Sn2Si3Ge5 (space group Cm), In substituting for Si (site 2 of 3), 1 in 9 by DFT-PBEsol (remark: doubtful: it includes the strain energy of another functional's geometry) → substitution energy 0.15 eV
PbSnSeTe (space group R3m), neutral Te vacancy, 28-atom cell, from the pure elements by PET-OMat-S (machine-learned potential) → defect formation energy 1.92 eV
ordered AlP₀.₅As₀.₅ (space group P4̄m2), neutral point defect V_Al, 32-atom cell by PBE+D3 (remark: doubtful: the moment doesn't fit the electron count, so bands are partly filled on this k-mesh) → net spin moment of the cell 1.691 μB, largest spin moment on one atom 0.352 μB
RuRe (space group P3̄m1), (101̄0)-oriented surface, 9.5 Å film by DFT-PBEsol → density of states within about 0.2 eV of the Fermi level 0.902 states/eV per atom